{"compound": "ThAu", "space_group": "Cmcm", "method": "r2SCAN", "a [Å]": 3.867, "b lattice parameter [Å]": 11.78, "unit-cell edge length c [Å]": 4.583, "calculated density [g/cm^3]": 13.65, "mean distance to the closest neighbouring atom [Å]": 3.019, "shortest Au–neighbor distance in the first coordination shell [Å]": 2.925}
{"compound": "Cd2GaTaAs4", "space_group": "Pmm2", "method": "PBEsol", "a [Å]": 4.083, "b lattice parameter [Å]": 8.308, "unit-cell edge length c [Å]": 6.022, "calculated density [g/cm^3]": 6.302, "mean distance to the closest neighbouring atom [Å]": 2.483}
{"compound": "rhombohedral LaGaO3", "system": "+1.2% isotropic strain within the (0001) plane", "method": "PBE", "a [Å]": 5.667, "unit-cell edge length c [Å]": 13.36, "calculated density [g/cm^3]": 6.879, "mean distance to the closest neighbouring atom [Å]": 2.101, "shortest O–neighbor distance in the first coordination shell [Å]": 2.022, "longest O bond length in the first coordination shell [Å]": 2.022, "lab value": "unstrained LaGaO3 (high-temperature, LaAlO3 type, R-3c): a = 5.579, c = 13.54 Å (high-temperature phase, hexagonal axes); unstrained LaGaO3 (perovskite, Pnma): density = 7.208 g/cm³ (from unit-cell volume)"}
{"compound": "GaSb", "method": "r2SCAN", "a [Å]": 6.133, "calculated density [g/cm^3]": 5.514, "mean distance to the closest neighbouring atom [Å]": 2.656, "lab value": "a = 6.12 Å (zincblende, 293 K), density = 5.62 g/cm³ (298 K)"}
{"compound": "EuZrGeO5", "space_group": "P-1", "method": "PBE+U", "a [Å]": 5.899, "b lattice parameter [Å]": 5.906, "unit-cell edge length c [Å]": 7.621}
{"compound": "Mn3GaN", "space_group": "Pm-3m", "method": "PBE", "a [Å]": 3.772, "calculated density [g/cm^3]": 7.687, "mean distance to the closest neighbouring atom [Å]": 2.043, "lab value": "a = 3.903 Å (perovskite type, powder, 293 K)"}
{"compound": "Sc3Ga2N5", "space_group": "C2/m", "system": "-0.75% isotropic strain within the (100) plane", "method": "PBEsol", "a [Å]": 10.29, "b lattice parameter [Å]": 3.086, "unit-cell edge length c [Å]": 7.484, "calculated density [g/cm^3]": 5.477, "mean distance to the closest neighbouring atom [Å]": 2.146, "shortest Sc–neighbor distance in the first coordination shell [Å]": 2.154}
{"compound": "CdZnO2", "space_group": "P3m1", "method": "PBEsol", "a [Å]": 3.380, "unit-cell edge length c [Å]": 5.636, "calculated density [g/cm^3]": 6.247, "mean distance to the closest neighbouring atom [Å]": 2.018, "shortest Cd–neighbor distance in the first coordination shell [Å]": 2.161, "longest Cd bond length in the first coordination shell [Å]": 2.197}
{"compound": "CuFe7C2", "space_group": "P4/mmm", "method": "LDA", "a [Å]": 5.192, "unit-cell edge length c [Å]": 3.687, "calculated density [g/cm^3]": 7.993, "mean distance to the closest neighbouring atom [Å]": 1.985, "shortest Fe–neighbor distance in the first coordination shell [Å]": 1.825, "longest Fe bond length in the first coordination shell [Å]": 2.602}
{"compound": "CoNiGe2", "space_group": "Pmn2_1", "system": "-2% isotropic strain within the (001) plane", "method": "PBE", "a [Å]": 3.338, "b lattice parameter [Å]": 5.211, "unit-cell edge length c [Å]": 6.090, "calculated density [g/cm^3]": 8.242, "mean distance to the closest neighbouring atom [Å]": 2.334, "shortest Ni–neighbor distance in the first coordination shell [Å]": 2.321}
{"compound": "La2Co2Al", "space_group": "P4/mbm", "method": "PBE", "a [Å]": 7.073, "unit-cell edge length c [Å]": 4.169}
{"compound": "Ga2NP", "space_group": "P3m1", "system": "-1.2% [0001] uniaxial strain", "method": "r2SCAN", "a [Å]": 3.523, "unit-cell edge length c [Å]": 5.766, "calculated density [g/cm^3]": 4.942, "mean distance to the closest neighbouring atom [Å]": 2.061, "shortest N–neighbor distance in the first coordination shell [Å]": 1.947, "longest N bond length in the first coordination shell [Å]": 2.102}
{"compound": "TiCr3O6", "space_group": "R3", "system": "+2% [1-100] uniaxial strain", "method": "PBEsol", "a [Å]": 4.952, "unit-cell edge length c [Å]": 13.71, "calculated density [g/cm^3]": 5.199, "mean distance to the closest neighbouring atom [Å]": 1.950, "shortest Cr–neighbor distance in the first coordination shell [Å]": 1.944, "longest Cr bond length in the first coordination shell [Å]": 2.021}
{"compound": "Sn2Ge3Si7", "space_group": "Cm", "method": "r2SCAN", "a [Å]": 20.96, "b lattice parameter [Å]": 3.959, "unit-cell edge length c [Å]": 6.595, "calculated density [g/cm^3]": 3.955, "mean distance to the closest neighbouring atom [Å]": 2.420, "angle β between the conventional lattice vectors a and c [deg]": 90.13}
{"compound": "Hf6NbC4N3", "space_group": "R3m", "method": "r2SCAN", "a [Å]": 3.246, "unit-cell edge length c [Å]": 55.26, "calculated density [g/cm^3]": 12.39, "mean distance to the closest neighbouring atom [Å]": 2.263, "shortest Hf–neighbor distance in the first coordination shell [Å]": 2.206, "longest Hf bond length in the first coordination shell [Å]": 2.350}
{"compound": "LiCuB2Si2", "space_group": "P-3m1", "method": "PBE", "a [Å]": 3.426, "unit-cell edge length c [Å]": 7.409, "calculated density [g/cm^3]": 3.269, "mean distance to the closest neighbouring atom [Å]": 2.217}
{"compound": "LaNiO3", "space_group": "Pm-3m", "system": "at p = 3 GPa", "method": "PBEsol", "a [Å]": 3.764, "calculated density [g/cm^3]": 7.649, "mean distance to the closest neighbouring atom [Å]": 2.038, "lab value": "LaNiO3 (rhombohedral, R-3c) at ambient pressure: density = 7.219 g/cm³"}
{"compound": "WMo3S8", "space_group": "Pmm2", "system": "at 4.5 GPa", "method": "PBE+D3(BJ)", "a [Å]": 3.113, "b lattice parameter [Å]": 11.60, "unit-cell edge length c [Å]": 5.392, "calculated density [g/cm^3]": 6.213, "mean distance to the closest neighbouring atom [Å]": 2.386, "shortest S–neighbor distance in the first coordination shell [Å]": 2.384}
{"compound": "Ta5NbC6", "space_group": "Pmmm", "system": "+1.5% isotropic strain within the (001) plane", "method": "PBE", "a [Å]": 3.210, "b lattice parameter [Å]": 4.550, "unit-cell edge length c [Å]": 9.431, "calculated density [g/cm^3]": 12.90, "mean distance to the closest neighbouring atom [Å]": 2.243, "shortest C–neighbor distance in the first coordination shell [Å]": 2.236}
{"compound": "In3GaN3As", "space_group": "P3m1", "system": "+1% isotropic strain within the (11-20) plane", "method": "PBEsol", "a [Å]": 3.586, "unit-cell edge length c [Å]": 12.43, "calculated density [g/cm^3]": 6.447, "mean distance to the closest neighbouring atom [Å]": 2.190, "shortest N–neighbor distance in the first coordination shell [Å]": 2.099, "longest N bond length in the first coordination shell [Å]": 2.217}
{"compound": "TaNbCN", "space_group": "P4/mmm", "system": "-2.4% isotropic strain within the (001) plane", "method": "r2SCAN", "a [Å]": 3.061, "unit-cell edge length c [Å]": 4.494, "calculated density [g/cm^3]": 11.82, "mean distance to the closest neighbouring atom [Å]": 2.165, "shortest Nb–neighbor distance in the first coordination shell [Å]": 2.165, "longest Nb bond length in the first coordination shell [Å]": 2.247}
{"compound": "PbHgS2", "space_group": "R-3m", "system": "at p = 1 GPa", "method": "r2SCAN", "a [Å]": 4.072, "unit-cell edge length c [Å]": 19.53, "calculated density [g/cm^3]": 8.382, "mean distance to the closest neighbouring atom [Å]": 2.825, "average S-site bond length (6 nearest neighbors) [Å]": 2.861}
{"compound": "NaLi3Ta2Nb2O12", "space_group": "Cm", "method": "PBE", "a [Å]": 13.47, "b lattice parameter [Å]": 6.878, "unit-cell edge length c [Å]": 7.732, "calculated density [g/cm^3]": 4.319, "mean distance to the closest neighbouring atom [Å]": 1.915, "angle β between the conventional lattice vectors a and c [deg]": 122.8}
{"compound": "V2MnCo3Ga2", "space_group": "Pn-3m", "method": "PBE", "a [Å]": 5.756}
{"compound": "Cd2ZnS2Se", "space_group": "Imm2", "system": "+1% [100] uniaxial strain", "method": "PBEsol", "a [Å]": 4.110, "b lattice parameter [Å]": 12.16, "unit-cell edge length c [Å]": 5.754, "calculated density [g/cm^3]": 5.003, "mean distance to the closest neighbouring atom [Å]": 2.412, "shortest Zn–neighbor distance in the first coordination shell [Å]": 2.319}
{"compound": "InAgO", "space_group": "P-42m", "method": "PBE", "a [Å]": 5.236, "unit-cell edge length c [Å]": 9.220, "calculated density [g/cm^3]": 6.271, "mean distance to the closest neighbouring atom [Å]": 2.168}
{"compound": "RhNiAs", "space_group": "P4/nmm", "method": "PBEsol", "a [Å]": 3.558, "unit-cell edge length c [Å]": 6.112, "calculated density [g/cm^3]": 10.15, "mean distance to the closest neighbouring atom [Å]": 2.356, "lab value": "a = 3.55, c = 6.157 Å (zaccariniite, Cu2Sb type), density = 10.09 g/cm³ (zaccariniite)"}
{"compound": "CdZn2S3", "space_group": "P3m1", "system": "+1.6% biaxial strain in the (0001) plane", "method": "PBEsol", "a [Å]": 3.946, "unit-cell edge length c [Å]": 19.08, "calculated density [g/cm^3]": 4.381, "mean distance to the closest neighbouring atom [Å]": 2.358, "shortest S–neighbor distance in the first coordination shell [Å]": 2.313, "longest S bond length in the first coordination shell [Å]": 2.516}
{"compound": "ZrSe2", "space_group": "P2_1/c", "method": "r2SCAN", "a [Å]": 6.453, "b lattice parameter [Å]": 6.720, "unit-cell edge length c [Å]": 6.682, "calculated density [g/cm^3]": 5.788, "mean distance to the closest neighbouring atom [Å]": 2.671, "angle β between the conventional lattice vectors a and c [deg]": 99.27, "lab value": "ZrSe2 (hexagonal, P-3m1): density = 5.48 g/cm³"}
{"compound": "Sc4AlGaN6", "space_group": "C2/m", "system": "+0.8% isotropic strain within the (001) plane", "method": "PBEsol", "a [Å]": 5.450, "b lattice parameter [Å]": 9.245, "unit-cell edge length c [Å]": 5.395, "calculated density [g/cm^3]": 4.711, "mean distance to the closest neighbouring atom [Å]": 2.143, "shortest N–neighbor distance in the first coordination shell [Å]": 2.118}
{"compound": "Fe3Ni2", "space_group": "Fmmm", "system": "+0.5% isotropic strain within the (001) plane", "method": "PBEsol", "a [Å]": 3.059, "b lattice parameter [Å]": 3.776, "unit-cell edge length c [Å]": 18.82, "calculated density [g/cm^3]": 8.704, "mean distance to the closest neighbouring atom [Å]": 2.401, "shortest Fe–neighbor distance in the first coordination shell [Å]": 2.397}
{"compound": "Al2B3N2P3", "space_group": "Cm", "system": "+1.5% uniaxial strain along [010]", "method": "LDA", "a [Å]": 19.27, "b lattice parameter [Å]": 3.049, "unit-cell edge length c [Å]": 4.080, "calculated density [g/cm^3]": 2.929, "mean distance to the closest neighbouring atom [Å]": 1.768, "shortest N–neighbor distance in the first coordination shell [Å]": 1.493}